When NpLi2Rb3Cl9 in P-3m1 is calculated with r2SCAN+U, the band centre from the valence band top (filled shells, Cl 3p) is -1.63 eV.